Relaxed structures from a DFT study of an adatom of Ti on free-standing monolayer SnSe (puckered)

They can include metastable forms and reference structures, such as a clean host or a free molecule. Learned potentials proposed many of the starting structures, and made any amorphous part.

A slab (Se50Sn50Ti, charge +1, net moment 1 μB), relaxed in HSE06:
101
Lattice="20.9809 0 0 0 22.5508 0 0 0 19" pbc="T T F"
Ti 0.002 20.678 7.845
Sn 16.802 9.049 7.922
Sn 4.178 9.053 7.924
Sn 8.457 9.137 7.922
Sn 12.509 9.148 7.922
Sn -0.002 13.513 7.912
Sn 4.203 13.524 7.885
Sn 8.363 13.542 7.884
Sn 12.613 13.531 7.878
Sn 16.773 13.518 7.881
Sn 4.277 18.015 7.933
Sn 8.424 18.022 7.92
Sn 12.562 18.025 7.918
Sn 16.706 18.018 7.928
Sn 8.425 0.031 8.008
Sn 12.559 0.033 8.007
Sn 4.386 0.231 8.038
Sn 16.594 0.238 8.031
Sn 8.473 4.576 7.999
Sn 12.507 4.577 7.995
Sn 4.421 4.813 8.047
Sn 16.561 4.818 8.039
Sn -0.001 9.095 7.959
Se 10.499 11.493 7.992
Se 14.706 11.654 8.049
Se 2.432 20.615 7.988
Se 18.554 20.618 7.975
Sn 0.004 4.74 8.081
Se 6.237 7.089 8.112
Se 14.751 7.079 8.108
Se 10.486 7.223 8.121
Se 2.104 11.64 8.112
Se 18.879 11.638 8.109
Se 6.273 11.662 8.053
Se 6.401 16.063 8.064
Se 14.59 16.071 8.061
Se 2.071 16.173 8.112
Se 10.493 16.163 8.109
Se 18.909 16.167 8.11
Se 10.491 2.649 8.245
Se 6.334 2.753 8.229
Se 14.646 2.756 8.224
Se 2.081 7.182 8.196
Se 18.904 7.182 8.195
Se 10.492 20.703 8.177
Se 6.293 20.752 8.206
Se 14.692 20.756 8.204
Se 2 2.676 8.323
Se 18.994 2.666 8.315
Sn 20.977 17.844 8.298
Sn 0.008 0.891 8.534
Se 8.458 13.772 10.536
Se 12.538 13.785 10.532
Se 4.224 13.904 10.54
Se 16.753 13.895 10.535
Se 12.55 5.002 10.649
Se 4.198 9.436 10.577
Se 8.337 9.419 10.57
Se 12.647 9.405 10.57
Se 16.786 9.433 10.576
Se 0.002 9.454 10.625
Se -0.001 13.886 10.577
Se 4.3 18.211 10.582
Se 16.694 18.222 10.577
Se 8.405 18.409 10.59
Se 12.581 18.407 10.588
Sn 1.554 20.509 10.6
Sn 19.396 20.491 10.595
Se 8.395 0.4 10.677
Se 12.588 0.402 10.675
Se 4.207 0.514 10.697
Se 16.778 0.519 10.691
Se 0.003 5.022 10.737
Se 4.215 4.987 10.7
Se 8.429 4.999 10.653
Se 16.775 4.978 10.693
Sn 6.286 11.345 10.75
Sn 14.695 11.337 10.746
Sn 10.486 11.424 10.698
Sn 14.766 15.899 10.746
Sn 6.382 6.908 10.818
Sn 10.489 6.904 10.821
Sn 14.596 6.911 10.812
Sn 2.109 11.332 10.792
Sn 18.873 11.331 10.79
Sn 10.495 15.663 10.778
Sn 2.112 15.767 10.827
Sn 18.862 15.765 10.825
Sn 6.211 15.91 10.751
Sn 10.493 20.285 10.841
Sn 6.35 2.32 10.911
Sn 10.491 2.254 10.917
Sn 14.632 2.323 10.906
Sn 2.123 6.905 10.884
Sn 18.86 6.9 10.884
Se 20.972 18.055 10.924
Sn 6.259 20.189 10.857
Sn 14.728 20.188 10.854
Sn 2.285 2.55 11.045
Sn 18.697 2.557 11.036
Se 0.008 0.803 11.155

A slab (Se50Sn50Ti, charge +1, net moment 3 μB), relaxed in HSE06:
101
Lattice="20.9809 0 0 0 22.5508 0 0 0 19" pbc="T T F"
Sn 8.39 9.074 7.622
Sn 8.39 13.584 7.639
Sn 8.4 0.034 7.746
Sn 8.392 4.536 7.697
Sn 4.217 4.554 7.739
Sn 12.564 4.56 7.736
Sn 0.008 9.063 7.697
Sn 4.222 9.072 7.651
Sn 12.561 9.076 7.653
Sn 16.775 9.063 7.696
Sn 4.179 13.565 7.65
Sn 12.605 13.562 7.656
Sn 16.791 13.564 7.686
Sn 20.975 13.564 7.682
Sn 8.399 18.044 7.676
Sn 4.209 18.077 7.71
Sn 12.584 18.079 7.722
Sn 4.225 0.042 7.786
Sn 12.574 0.055 7.81
Sn 0.038 4.599 7.83
Sn 16.754 4.606 7.827
Se 6.273 11.699 7.831
Se 10.51 11.7 7.835
Sn 0.001 18.087 7.78
Sn 16.783 18.094 7.792
Sn 0.055 0.046 7.929
Se 2.108 7.182 7.902
Se 6.302 7.198 7.873
Se 10.477 7.199 7.873
Se 14.674 7.185 7.903
Se 18.883 7.181 7.948
Se 2.077 11.686 7.871
Se 14.708 11.682 7.875
Se 18.883 11.688 7.89
Se 2.08 16.226 7.924
Se 6.306 16.173 7.858
Se 10.494 16.175 7.861
Se 14.708 16.227 7.936
Sn 16.74 0.089 8.015
Se 6.298 2.669 7.961
Se 10.486 2.672 7.966
Se 18.879 16.226 7.967
Se 2.128 20.694 7.991
Se 6.301 20.714 7.951
Se 10.497 20.719 7.963
Se 14.678 20.724 8.048
Se 2.11 2.7 8.068
Se 14.676 2.707 8.063
Se 18.885 20.762 8.077
Se 18.882 2.743 8.182
Se 4.199 9.452 10.325
Se 8.39 9.482 10.289
Se 12.581 9.452 10.327
Se 4.192 13.93 10.326
Se 8.391 13.911 10.311
Se 12.594 13.925 10.333
Se 8.393 0.411 10.419
Se 4.251 5.007 10.398
Se 8.39 4.966 10.357
Se 12.53 5.008 10.394
Se 0.003 9.453 10.365
Se 16.783 9.451 10.366
Se 0.009 13.919 10.36
Se 16.78 13.916 10.364
Se 4.252 18.391 10.377
Se 8.396 18.395 10.357
Se 12.535 18.384 10.39
Se 4.254 0.428 10.463
Se 12.537 0.453 10.483
Se 0.026 5.042 10.513
Se 16.756 5.042 10.508
Sn 2.112 11.339 10.541
Sn 14.669 11.335 10.544
Sn 6.313 11.357 10.501
Sn 10.472 11.354 10.505
Sn 6.297 15.81 10.53
Sn 10.489 15.809 10.533
Se 0.022 18.425 10.487
Se 16.774 18.429 10.502
Se 0.321 0.348 10.603
Sn 6.348 2.302 10.633
Sn 10.435 2.311 10.64
Sn 6.346 6.871 10.553
Sn 10.434 6.872 10.552
Sn 14.553 6.949 10.575
Sn 2.247 6.954 10.572
Sn 18.876 7.011 10.621
Sn 18.884 11.338 10.56
Sn 2.117 15.785 10.582
Sn 14.668 15.776 10.592
Sn 18.884 15.758 10.621
Sn 18.889 20.079 10.646
Sn 6.319 20.267 10.61
Sn 10.47 20.268 10.62
Se 16.441 0.364 10.703
Sn 2.277 2.386 10.736
Sn 14.507 2.434 10.735
Sn 2.16 20.33 10.662
Sn 14.617 20.322 10.712
Sn 18.908 3.153 10.802
Ti 18.878 0.328 11.378

A slab (Se50Sn50Ti, charge +1, net moment 1 μB), relaxed in HSE06:
101
Lattice="20.9809 0 0 0 22.5508 0 0 0 19" pbc="T T F"
Se 2.578 20.671 7.356
Sn 4.337 0.085 8.189
Sn 4.108 18.084 8.324
Sn 8.433 22.54 8.45
Sn 8.378 17.993 8.469
Ti 0.476 20.598 8.451
Sn 12.598 0.018 8.579
Sn 12.578 4.535 8.619
Sn 8.476 4.588 8.576
Sn 4.387 4.773 8.627
Sn 4.179 9.082 8.634
Sn 8.449 9.068 8.608
Sn 12.604 9.068 8.642
Sn 4.205 13.509 8.586
Sn 12.584 13.538 8.61
Sn 8.369 13.586 8.569
Sn 12.602 18.035 8.569
Se 6.318 20.691 8.578
Sn 16.792 0.106 8.688
Se 6.348 2.796 8.693
Sn -0.001 4.74 8.719
Sn 16.669 4.691 8.723
Sn 16.791 9.081 8.695
Sn 20.963 9.102 8.692
Sn 16.774 13.526 8.66
Sn 20.967 13.521 8.672
Se 6.312 16.116 8.667
Sn 16.792 18.084 8.662
Se 10.513 20.691 8.71
Se 10.516 2.653 8.776
Se 14.71 2.691 8.849
Se 6.269 7.144 8.786
Se 10.521 7.199 8.824
Se 2.085 11.64 8.846
Se 10.492 11.636 8.783
Se 6.298 11.668 8.782
Se 2.044 16.11 8.832
Se 10.519 16.159 8.754
Se 14.703 16.177 8.828
Se 14.746 20.732 8.824
Se 18.97 2.675 8.917
Se 2.023 2.754 8.884
Se 14.731 7.129 8.851
Se 2.08 7.206 8.872
Se 18.875 7.197 8.927
Se 18.869 11.648 8.906
Se 14.687 11.659 8.852
Se 18.882 16.147 8.865
Se 18.91 20.663 8.873
Sn 0.08 0.835 9.013
Sn 0.018 17.839 9.037
Se 4.128 0.33 10.914
Se 4.001 18.578 10.935
Se 8.35 0.37 11.119
Se 8.322 18.443 11.121
Se 12.572 0.383 11.249
Se 4.228 13.902 11.245
Se 8.374 13.958 11.238
Se 12.566 18.458 11.231
Sn 1.79 20.409 11.177
Se 16.801 0.441 11.349
Sn 6.236 2.187 11.322
Se 4.228 4.943 11.29
Se 8.411 4.908 11.256
Se 12.566 4.899 11.291
Se 4.223 9.428 11.298
Se 8.383 9.402 11.266
Se 12.602 9.404 11.308
Se 0.02 13.925 11.346
Se 12.546 13.92 11.275
Se 16.745 13.902 11.324
Sn 6.294 15.861 11.337
Se 16.769 18.431 11.338
Sn 6.136 20.33 11.259
Sn 10.44 2.237 11.435
Se 16.78 4.921 11.379
Se 0.016 4.968 11.39
Se 0.007 9.428 11.366
Se 16.765 9.426 11.364
Sn 10.46 15.837 11.432
Sn 10.413 20.292 11.381
Sn 14.641 2.266 11.521
Sn 2.133 6.844 11.544
Sn 6.354 6.807 11.478
Sn 10.484 6.788 11.501
Sn 14.628 6.793 11.531
Sn 2.121 11.309 11.521
Sn 6.307 11.32 11.463
Sn 10.494 11.292 11.452
Sn 14.678 11.319 11.529
Sn 2.161 15.773 11.529
Sn 14.643 15.791 11.492
Sn 14.644 20.329 11.49
Se 0.019 0.628 11.623
Sn 2.275 2.34 11.573
Sn 18.806 2.429 11.643
Sn 18.884 6.842 11.596
Sn 18.869 11.292 11.576
Sn 18.859 15.751 11.566
Se 20.92 18.279 11.644
Sn 18.872 20.244 11.562

A slab (Se50Sn50Ti, net moment 2 μB), relaxed in HSE06:
101
Lattice="20.9809 0 0 0 22.5508 0 0 0 19" pbc="T T F"
Se 18.481 20.478 7.43
Sn 16.682 0.007 7.969
Sn 8.531 9.2 8.038
Sn 12.559 9.157 8.008
Sn 8.344 13.494 7.994
Sn 12.725 13.686 8.008
Sn 12.531 17.977 8.008
Sn 16.894 18.133 7.985
Sn 12.558 0.002 8.069
Sn 8.466 4.577 8.116
Sn 12.528 4.561 8.089
Sn 4.157 8.997 8.11
Sn 16.818 9.064 8.061
Se 10.377 11.418 8.104
Sn 0.034 13.545 8.135
Sn 4.217 13.515 8.083
Sn 16.852 13.58 8.052
Sn 8.362 18.016 8.074
Sn 8.37 0.031 8.165
Sn 4.373 4.771 8.233
Sn 16.556 4.799 8.171
Se 14.74 7.124 8.21
Se 10.552 7.247 8.211
Sn 0.008 9.095 8.154
Se 6.262 11.613 8.183
Se 14.766 11.746 8.162
Se 14.491 15.964 8.158
Se 6.347 16.075 8.223
Se 10.435 16.154 8.222
Sn 4.233 18.064 8.185
Se 14.656 20.673 8.247
Sn 4.256 0.162 8.288
Se 10.481 2.63 8.327
Se 14.648 2.754 8.273
Sn 20.931 4.678 8.311
Se 6.138 6.978 8.257
Se 18.904 7.184 8.341
Se 2.094 11.641 8.299
Se 18.91 11.662 8.286
Se 10.46 20.705 8.262
Se 6.346 2.761 8.378
Se 2.049 7.164 8.403
Se 2.086 16.18 8.409
Se 18.977 16.212 8.366
Se 2.266 20.628 8.377
Se 6.235 20.737 8.424
Ti 20.738 20.665 8.37
Se 1.899 2.559 8.567
Se 18.912 2.711 8.59
Sn 0.042 17.871 8.737
Sn 20.853 0.869 8.947
Se 8.43 13.785 10.643
Se 16.668 18.226 10.643
Se 16.785 0.336 10.669
Se 12.6 0.373 10.735
Se 12.582 4.967 10.741
Se 8.268 9.272 10.695
Se 16.776 9.448 10.709
Se 12.666 9.494 10.652
Se 12.452 13.704 10.668
Se 4.279 13.819 10.727
Se 16.775 13.955 10.705
Se 8.41 18.399 10.744
Se 12.558 18.398 10.669
Se 8.418 0.405 10.824
Se 8.495 5.035 10.765
Se 16.707 5.045 10.82
Se 4.185 9.428 10.759
Se 20.967 9.455 10.819
Sn 14.719 11.393 10.85
Sn 10.57 11.478 10.792
Se 0 13.891 10.808
Sn 14.833 16.013 10.83
Se 4.324 18.182 10.835
Se 4.253 0.567 10.94
Sn 14.692 2.215 10.921
Se 4.117 4.87 10.894
Sn 10.559 6.914 10.902
Sn 14.599 6.914 10.916
Sn 6.49 6.992 10.934
Sn 6.277 11.311 10.881
Sn 10.455 15.658 10.885
Sn 6.232 15.844 10.908
Sn 14.714 20.197 10.911
Sn 10.493 20.282 10.923
Sn 10.527 2.259 10.991
Se 20.923 5.015 10.959
Sn 18.823 6.924 11.027
Sn 2.12 11.329 10.973
Sn 18.875 11.337 10.958
Sn 1.684 20.403 11.029
Sn 6.397 2.354 11.054
Sn 2.078 6.843 11.083
Sn 2.135 15.77 11.127
Sn 18.893 15.78 11.067
Sn 6.263 20.167 11.066
Sn 19.668 20.74 11.052
Sn 18.507 2.451 11.291
Sn 2.357 2.625 11.255
Se 0.169 17.96 11.363
Se 20.768 0.857 11.57

A slab (Se50Sn50Ti, net moment 2 μB), relaxed in HSE06:
101
Lattice="20.9809 0 0 0 22.5508 0 0 0 19" pbc="T T F"
Se 2.724 20.539 7.214
Sn 4.326 0.01 8.168
Sn 4.088 18.078 8.448
Ti 0.715 20.481 8.518
Sn 8.434 22.54 8.542
Sn 8.391 17.997 8.616
Sn 12.627 0.047 8.689
Sn 12.602 4.542 8.743
Sn 8.43 4.593 8.689
Sn 4.248 4.657 8.679
Sn 12.625 18.069 8.714
Se 6.348 20.661 8.66
Sn 16.859 0.124 8.78
Sn 20.95 0.666 8.785
Se 2.026 2.778 8.838
Se 6.317 2.77 8.757
Sn 16.698 4.706 8.823
Sn 20.939 4.73 8.772
Sn 4.197 9.094 8.774
Sn 8.425 9.062 8.76
Sn 12.558 9.123 8.826
Sn 20.953 9.113 8.834
Sn 4.216 13.528 8.765
Sn 16.769 13.539 8.843
Sn 20.966 13.536 8.84
Sn 8.368 13.639 8.754
Sn 12.571 13.563 8.799
Se 6.346 16.11 8.828
Sn 16.826 18.092 8.782
Se 10.531 20.709 8.815
Se 10.514 2.678 8.857
Se 14.729 2.669 8.936
Se 6.294 7.19 8.906
Sn 16.737 9.118 8.869
Se 6.314 11.693 8.949
Se 10.549 16.177 8.91
Se 14.775 20.758 8.908
Se 18.805 2.859 8.987
Se 2.086 7.233 8.965
Se 10.505 7.188 8.97
Se 14.646 7.246 9.041
Se 18.851 7.231 9.035
Se 2.092 11.664 8.998
Se 10.488 11.711 8.988
Se 14.672 11.666 9.032
Se 2.05 16.081 8.982
Se 18.87 16.119 9.022
Se 14.731 16.218 8.97
Se 19.059 20.696 8.952
Se 18.862 11.665 9.068
Sn 0.025 17.828 9.175
Se 4.081 0.273 10.886
Se 4.038 18.569 11.071
Se 8.339 0.382 11.204
Se 4.211 4.928 11.348
Se 8.341 18.476 11.26
Sn 1.863 20.351 11.273
Sn 6.154 20.367 11.343
Se 12.58 0.402 11.356
Se 16.839 0.439 11.431
Se 20.939 0.606 11.432
Sn 6.164 2.142 11.364
Se 8.38 4.875 11.369
Se 12.568 4.874 11.415
Se 0.011 4.958 11.448
Se 4.227 9.435 11.444
Se 8.392 9.417 11.424
Se 4.243 13.92 11.42
Se 8.385 14.011 11.426
Se 12.593 18.51 11.365
Se 16.813 18.496 11.439
Sn 2.186 2.279 11.493
Sn 10.433 2.261 11.51
Se 16.72 4.999 11.5
Se 0.01 9.439 11.507
Se 16.76 9.439 11.544
Se 12.543 9.46 11.499
Se 0.02 13.938 11.515
Se 16.736 13.916 11.501
Se 12.575 13.981 11.461
Sn 6.301 15.894 11.495
Sn 10.434 20.338 11.484
Sn 14.673 2.273 11.597
Sn 10.466 6.749 11.624
Sn 2.124 6.813 11.623
Sn 6.313 6.778 11.573
Sn 6.316 11.313 11.62
Sn 10.457 11.333 11.646
Sn 14.667 15.836 11.638
Sn 10.475 15.886 11.586
Sn 18.938 20.288 11.638
Sn 14.689 20.387 11.573
Sn 18.836 2.451 11.668
Sn 14.595 6.831 11.697
Sn 18.86 6.841 11.692
Sn 2.126 11.308 11.664
Sn 14.648 11.33 11.702
Sn 18.866 11.294 11.732
Sn 2.161 15.777 11.675
Sn 18.865 15.771 11.718
Se 20.925 18.259 11.786

A slab (Se50Sn50Ti, net moment 2 μB), relaxed in HSE06:
101
Lattice="20.9809 0 0 0 22.5508 0 0 0 19" pbc="T T F"
Se 2.681 20.356 7.657
Ti 0.169 20.683 7.751
Sn 4.209 17.97 7.862
Sn 4.364 0.021 7.983
Sn 4.176 13.535 8.135
Sn 8.47 17.911 8.088
Sn 16.71 18.125 8.142
Sn 8.453 0.051 8.15
Sn 12.569 0.089 8.236
Sn 12.598 13.446 8.221
Sn 16.762 13.492 8.218
Sn 20.944 13.5 8.159
Sn 8.349 13.614 8.195
Se 2.002 16.195 8.208
Sn 12.603 18.028 8.179
Se 6.394 20.712 8.248
Se 18.612 20.657 8.243
Sn 16.705 0.205 8.276
Sn 8.445 4.619 8.289
Sn 12.561 4.629 8.346
Sn 4.327 4.72 8.332
Sn 16.766 9.01 8.329
Sn 4.158 9.065 8.259
Sn 8.409 9.107 8.281
Sn 12.544 9.139 8.331
Sn 20.958 9.057 8.305
Se 6.542 15.906 8.265
Se 18.843 16.203 8.289
Sn 20.912 17.889 8.263
Se 6.332 2.786 8.395
Sn 20.925 4.644 8.407
Sn 16.704 4.69 8.404
Se 10.58 11.504 8.418
Se 18.864 11.637 8.448
Se 2.071 11.657 8.396
Se 6.25 11.707 8.368
Se 10.577 16.111 8.373
Se 14.655 16.146 8.387
Se 10.516 20.737 8.352
Se 14.683 20.793 8.42
Se 10.499 2.716 8.494
Se 6.24 7.144 8.45
Se 2.076 7.192 8.515
Se 10.464 7.244 8.515
Se 14.728 11.61 8.462
Se 2.024 2.69 8.589
Se 14.644 2.767 8.551
Se 14.712 7.137 8.554
Se 18.893 7.158 8.573
Sn 0.126 0.677 8.732
Se 18.858 2.749 8.671
Sn 1.677 20.754 10.361
Se 4.319 18.22 10.515
Se 4.149 0.351 10.683
Se 8.413 18.398 10.738
Se 8.359 0.391 10.823
Se 4.143 14.023 10.773
Se 20.97 13.996 10.799
Se 16.74 18.43 10.821
Se 12.579 18.46 10.835
Se 12.55 0.401 10.916
Se 4.179 9.485 10.909
Se 8.303 9.488 10.929
Se 8.496 13.798 10.86
Se 12.608 13.861 10.883
Se 16.8 13.969 10.86
Sn 2.086 15.905 10.931
Sn 6.179 15.992 10.923
Se 20.939 18.413 10.859
Sn 6.235 20.185 10.895
Sn 18.85 20.295 10.91
Se 16.747 0.468 10.96
Sn 6.242 2.214 11.026
Se 4.208 4.963 10.989
Se 8.377 4.956 10.964
Se 12.52 4.988 11.016
Se 12.638 9.411 10.997
Se 16.818 9.436 10.988
Se 0.011 9.472 10.962
Sn 14.672 15.804 11.044
Sn 18.878 15.861 11.002
Sn 10.46 20.302 11.009
Sn 10.433 2.262 11.139
Se 0.021 4.968 11.07
Se 16.748 4.992 11.073
Sn 6.32 6.853 11.138
Sn 18.88 11.336 11.128
Sn 2.092 11.364 11.079
Sn 6.257 11.402 11.053
Sn 10.421 11.408 11.089
Sn 10.486 15.707 11.052
Sn 14.647 20.337 11.072
Sn 14.622 2.289 11.197
Sn 18.855 6.843 11.249
Sn 2.103 6.861 11.188
Sn 10.451 6.854 11.188
Sn 14.588 6.902 11.222
Sn 14.68 11.287 11.152
Se 20.933 0.734 11.336
Sn 2.258 2.392 11.266
Sn 18.699 2.508 11.343

A slab (Se50Sn50Ti, charge -1, net moment 1 μB), relaxed in HSE06:
101
Lattice="20.9809 0 0 0 22.5508 0 0 0 19" pbc="T T F"
Se 19.018 20.812 6.929
Sn 12.621 13.461 8.448
Sn 8.297 9.056 8.454
Sn 12.385 9.159 8.465
Sn 16.771 13.453 8.544
Sn 8.245 13.786 8.503
Sn 8.413 4.424 8.633
Sn 12.525 4.494 8.606
Se 10.358 7.212 8.645
Sn 16.798 8.947 8.568
Sn 4.176 9.056 8.582
Se 10.62 11.51 8.563
Se 14.694 11.568 8.628
Se 6.251 11.796 8.616
Sn 4.137 13.606 8.559
Sn 8.437 18.037 8.636
Sn 16.837 18.063 8.553
Sn 12.703 18.158 8.629
Se 14.781 6.997 8.707
Se 6.231 7.093 8.732
Sn 0.018 9.056 8.652
Sn 20.955 13.548 8.694
Se 14.748 16.197 8.694
Se 10.582 16.253 8.734
Ti 20.552 20.647 8.713
Sn 12.782 22.518 8.72
Sn 4.282 4.569 8.774
Sn 16.541 4.718 8.769
Se 18.903 11.613 8.761
Se 2.09 11.654 8.795
Se 6.433 16.052 8.755
Sn 17.48 22.191 8.769
Sn 8.406 22.509 8.764
Se 10.485 2.537 8.868
Se 6.271 2.589 8.924
Se 14.61 2.735 8.948
Sn 20.967 4.621 8.868
Se 18.938 7.136 8.875
Se 2.122 7.161 8.85
Sn 3.943 18.216 8.85
Se 14.925 20.643 8.851
Se 10.569 20.691 8.855
Sn 4.134 22.535 8.935
Se 18.856 16.029 8.965
Se 1.899 16.302 9.011
Se 6.22 20.681 9.014
Se 2.035 2.622 9.125
Se 18.974 2.635 9.172
Se 2.09 20.46 9.228
Sn 20.73 17.882 9.393
Sn 20.871 0.79 9.487
Se 12.627 9.28 11.111
Se 8.313 9.515 11.087
Se 8.594 13.751 11.148
Se 12.661 13.889 11.114
Se 12.437 5.071 11.233
Se 16.769 9.389 11.213
Se 4.25 9.48 11.219
Sn 10.363 11.414 11.237
Se 16.669 13.709 11.188
Se 4.231 13.882 11.196
Se 17.077 18.486 11.177
Se 8.399 4.928 11.257
Sn 10.399 6.931 11.338
Se 0.027 9.437 11.308
Sn 14.66 11.258 11.318
Sn 6.242 11.484 11.306
Sn 14.728 15.761 11.338
Se 8.473 18.378 11.307
Se 12.73 18.42 11.304
Sn 18.895 20.819 11.266
Se 8.424 0.339 11.418
Se 12.637 0.312 11.377
Se 4.249 4.969 11.4
Se 16.77 4.976 11.424
Sn 6.367 6.846 11.415
Sn 14.462 6.976 11.391
Sn 18.849 11.295 11.433
Se 20.927 13.815 11.375
Sn 10.561 15.744 11.369
Sn 6.176 15.901 11.433
Sn 10.541 2.175 11.534
Se 0.06 5.062 11.499
Sn 2.133 6.93 11.535
Sn 2.129 11.345 11.458
Se 4.354 18.114 11.466
Sn 10.612 20.265 11.507
Sn 14.94 20.275 11.498
Se 4.209 0.46 11.564
Sn 6.349 2.252 11.61
Sn 18.856 6.876 11.558
Sn 6.308 20.113 11.645
Sn 14.574 2.39 11.665
Sn 18.77 15.683 11.665
Sn 1.977 15.796 11.714
Se 16.651 0.723 11.809
Sn 2.28 2.495 11.847
Sn 0.854 20.49 11.79
Sn 18.513 2.642 11.927
Se 20.875 17.735 11.992
Se 0.003 0.854 12.071

A slab (Se50Sn50Ti, charge -1, net moment 1 μB), relaxed in HSE06:
101
Lattice="20.9809 0 0 0 22.5508 0 0 0 19" pbc="T T F"
Sn 4.219 18.016 7.748
Se 2.538 20.412 7.669
Sn 4.287 0.082 7.87
Sn 8.433 0.056 7.912
Sn 8.503 4.631 7.942
Sn 4.148 9.015 7.92
Sn 8.574 9.201 7.878
Sn 12.619 9.151 7.918
Sn 4.203 13.524 7.886
Sn 8.337 13.547 7.863
Sn 12.66 13.602 7.899
Sn 16.793 13.558 7.94
Sn 8.393 17.955 7.853
Sn 12.574 17.966 7.907
Sn 16.801 18.036 7.932
Ti 0.023 20.719 7.874
Sn 12.598 0.045 7.988
Sn 12.623 4.573 7.993
Sn 4.39 4.795 8.009
Sn 16.773 9.08 7.988
Sn 20.951 9.094 8.009
Se 10.389 11.433 8.015
Se 6.253 11.654 8.016
Se 14.715 11.685 8.043
Sn -0.001 13.548 7.955
Se 6.454 15.964 8.012
Sn 16.734 0.075 8.097
Se 6.379 2.812 8.096
Sn 16.728 4.658 8.102
Se 6.155 7.024 8.055
Se 10.555 7.235 8.079
Se 2.077 11.651 8.104
Se 14.475 15.918 8.089
Se 10.489 16.141 8.067
Se 2.064 16.182 8.103
Se 18.505 20.373 8.107
Se 10.5 20.722 8.083
Se 6.324 20.759 8.08
Se 10.537 2.688 8.172
Se 14.698 2.691 8.248
Sn 20.871 4.67 8.162
Se 2.039 7.194 8.2
Se 14.711 7.201 8.177
Se 18.864 7.201 8.245
Se 18.891 11.675 8.156
Se 18.938 16.209 8.172
Se 14.696 20.735 8.196
Se 1.905 2.667 8.387
Sn 0.041 17.911 8.405
Se 18.831 2.787 8.479
Sn 0.133 0.711 8.734
Sn 1.669 20.999 10.312
Se 4.312 18.24 10.388
Se 4.222 0.539 10.549
Se 8.252 9.293 10.526
Se 8.406 13.815 10.523
Se 4.23 13.896 10.528
Se 8.394 18.401 10.508
Se 8.403 0.428 10.57
Se 8.457 5.028 10.6
Se 12.574 4.991 10.638
Se 4.182 9.449 10.569
Se 12.625 9.497 10.57
Se 16.784 9.5 10.639
Se 12.417 13.686 10.555
Se 0.04 13.937 10.612
Se 16.714 13.877 10.574
Se 16.591 18.123 10.581
Se 12.537 18.419 10.559
Se 12.564 0.383 10.656
Sn 6.358 2.348 10.747
Se 4.157 4.929 10.668
Sn 6.434 6.959 10.739
Se 20.977 9.478 10.667
Sn 6.296 11.303 10.697
Sn 10.535 11.43 10.692
Sn 14.707 11.431 10.746
Sn 10.436 15.654 10.739
Sn 6.226 15.914 10.679
Sn 6.229 20.181 10.721
Sn 10.462 20.3 10.735
Sn 19.584 20.467 10.685
Se 16.759 0.443 10.754
Sn 10.493 2.281 10.827
Se 16.694 5.077 10.753
Se 20.945 5.052 10.813
Sn 10.543 6.917 10.759
Sn 14.598 6.947 10.849
Sn 2.115 11.353 10.777
Sn 18.878 11.373 10.827
Sn 2.166 15.813 10.815
Sn 14.776 15.876 10.762
Sn 14.693 20.168 10.834
Sn 14.65 2.258 10.907
Sn 2.108 6.868 10.875
Sn 18.821 6.932 10.924
Sn 18.95 15.871 10.908
Se 20.92 17.96 11.026
Sn 2.346 2.597 11.055
Sn 18.614 2.54 11.162
Se 20.855 0.912 11.331

A slab (Se50Sn50Ti, charge -1, net moment 3 μB), relaxed in HSE06:
101
Lattice="20.9809 0 0 0 22.5508 0 0 0 19" pbc="T T F"
Se 18.45 20.414 7.428
Sn 16.936 18.139 7.881
Sn 16.734 22.499 7.864
Sn 12.576 0.013 8.02
Sn 12.541 4.587 8.044
Sn 16.832 9.06 8.016
Sn 8.53 9.224 8.001
Sn 12.524 9.223 7.968
Sn 8.314 13.587 7.998
Sn 16.866 13.618 8.04
Sn 12.723 13.685 7.997
Sn 12.553 17.971 7.991
Sn 8.376 0.039 8.14
Sn 8.467 4.599 8.085
Sn 16.57 4.813 8.107
Se 14.767 7.132 8.146
Sn 4.165 9.013 8.087
Sn 0.022 9.116 8.131
Se 10.396 11.387 8.081
Se 6.271 11.66 8.146
Se 14.791 11.763 8.124
Sn 0.045 13.586 8.132
Sn 4.217 13.559 8.09
Se 14.458 15.92 8.148
Sn 8.371 17.992 8.076
Se 14.646 2.786 8.212
Sn 4.373 4.76 8.202
Se 6.13 6.987 8.222
Se 10.553 7.271 8.158
Se 6.419 16.001 8.218
Se 10.458 16.151 8.217
Sn 4.177 18.125 8.185
Se 10.471 20.717 8.219
Se 14.648 20.678 8.185
Sn 4.231 0.081 8.262
Se 10.489 2.656 8.277
Se 6.366 2.785 8.341
Sn 20.955 4.643 8.284
Se 18.931 7.201 8.287
Se 2.101 11.668 8.282
Se 18.93 11.699 8.255
Se 2.063 7.191 8.367
Se 2.084 16.228 8.437
Se 19.002 16.23 8.366
Se 2.379 20.526 8.438
Se 6.277 20.724 8.42
Ti 20.783 20.689 8.393
Se 1.919 2.555 8.552
Se 18.933 2.726 8.554
Sn 0.032 17.938 8.797
Sn 20.851 0.834 8.935
Se 16.791 0.348 10.581
Se 12.704 9.483 10.613
Se 8.488 13.743 10.65
Se 16.656 18.222 10.557
Se 12.573 18.417 10.642
Se 12.614 0.391 10.682
Se 12.588 5.004 10.693
Se 8.511 5.061 10.732
Se 8.255 9.273 10.655
Se 4.193 9.454 10.733
Se 16.805 9.457 10.662
Se 12.461 13.669 10.661
Se 4.306 13.811 10.731
Se 16.784 13.966 10.691
Se 8.448 18.402 10.741
Se 8.438 0.43 10.793
Sn 14.72 2.226 10.85
Se 16.723 5.062 10.757
Sn 14.609 6.942 10.847
Sn 10.566 6.951 10.845
Se 20.978 9.472 10.794
Sn 6.278 11.346 10.84
Sn 14.735 11.394 10.804
Sn 10.561 11.479 10.765
Se 0.004 13.909 10.805
Sn 14.848 16.035 10.805
Se 4.402 18.134 10.83
Sn 14.743 20.212 10.847
Se 4.281 0.571 10.911
Sn 10.548 2.283 10.935
Se 4.125 4.878 10.861
Se 20.945 5.028 10.928
Sn 6.489 7.003 10.894
Sn 2.129 11.35 10.947
Sn 18.886 11.352 10.92
Sn 10.488 15.638 10.875
Sn 6.245 15.852 10.898
Sn 10.518 20.306 10.877
Sn 6.399 2.369 11.009
Sn 2.092 6.847 11.042
Sn 18.834 6.924 10.968
Sn 2.131 15.798 11.147
Sn 18.894 15.803 11.056
Sn 6.3 20.163 11.055
Sn 1.683 20.367 11.1
Sn 19.713 20.823 11.086
Sn 18.488 2.465 11.239
Sn 2.369 2.618 11.225
Se 0.199 17.921 11.434
Se 20.771 0.924 11.572
